Task: estimate the PBEsol on r2SCAN geometries result for an interstitial Ir atom in organosilicate glass (SiCOH) with 25% CH2 bridges (q = +1, cell-to-cell mean) (remark: not checked against measurements; the glass is a bond-switching model; a saddle is unconfirmed; a lower path may be missing).
Answer: energy barrier to migrate 10 Å from the most stable site 3.85 eV

Q: What does PBEsol on r2SCAN geometries give for an excess Ni atom dissolved in methylated organosilicate (SiCOH), one –CH3 per Si (q = +1, cell-to-cell mean) (remark: not checked against measurements; the glass is a bond-switching model)?
A: The energy barrier to migrate 10 Å from the most stable site is 0.89 eV.

Task: estimate the DD-PBE0 on r2SCAN geometries result for Rh interstitial in a-Zn2SiO4 (q = +1, cell-to-cell mean) (remark: not checked against measurements; a learned potential made the glass; a lower path may be missing).
Answer: energy barrier to migrate 10 Å from the most stable site 2.78 eV

Task: estimate the r2SCAN+rVV10 on r2SCAN geometries result for Ru interstitial in a-SiOCN with 11% H (q = 0, cell-to-cell mean) (remark: not checked against measurements; the glass is a bond-switching model; a saddle is unconfirmed; an electronic state is unsure; a lower path may be missing).
Answer: energy barrier to migrate 10 Å from the most stable site 2.45 eV

Task: estimate the r2SCAN+rVV10 on r2SCAN geometries result for Zn interstitial in a-Zr2Al2O7 (q = +2, cell-to-cell mean) (remark: not checked against measurements; a learned potential made the glass; a lower path may be missing).
Answer: energy barrier to migrate 10 Å from the most stable site 2.39 eV

Q: What does r2SCAN+rVV10 on r2SCAN geometries give for normal-density amorphous SiO2 prepared by bond switching with a single La interstitial (q = +1, cell-to-cell mean) (remark: not checked against measurements; the glass is a bond-switching model; a lower path may be missing)?
A: The energy barrier to migrate 10 Å from the most stable site is 2.50 eV.

Q: What does DD-PBE0 on r2SCAN geometries give for interstitial Pt in a-SiCN:H with 39 at.% H (q = 0, cell-to-cell mean) (remark: not checked against measurements; the glass is a bond-switching model; a lower path may be missing)?
A: The energy barrier to migrate 10 Å from the most stable site is 3.04 eV.

Task: estimate the r²SCAN result for Rh interstitial in a-Al2SiO5 (q = 0, cell-to-cell mean) (remark: not checked against measurements; a learned potential made the glass).
Answer: energy barrier to migrate 10 Å from the most stable site 1.97 eV

Task: estimate the PBEsol on r2SCAN geometries result for W_i in a-C:H with 36 at.% H (q = 0, cell-to-cell mean) (remark: not checked against measurements; the glass is a bond-switching model; a lower path may be missing; the glass settles at the lowest site, which raises the barrier; an electronic state is unsure; charge or spin leaves the guest in some cells).
Answer: energy barrier to migrate 10 Å from the most stable site 5.10 eV

Task: estimate the HSE06 on r2SCAN geometries result for interstitial Cr in a-SiCN:H with 39 at.% H (q = 0, cell-to-cell mean) (remark: not checked against measurements; the glass is a bond-switching model; a lower path may be missing; a saddle is unconfirmed).
Answer: energy barrier to migrate 10 Å from the most stable site 2.60 eV

Task: estimate the DD-PBE0 on r2SCAN geometries result for an extra Ni atom in amorphous TiO2 (charge +2, mean over cells) (remark: not checked against measurements; a learned potential made the glass; a lower path may be missing; an electronic state is unsure).
Answer: energy barrier to migrate 10 Å from the most stable site 2.15 eV

Q: What does r2SCAN+rVV10 on r2SCAN geometries give for an extra Zn atom in amorphous La2Si2O7 (charge +2, mean over cells) (remark: not checked against measurements; a learned potential made the glass; a lower path may be missing)?
A: The energy barrier to migrate 10 Å from the most stable site is 2.56 eV.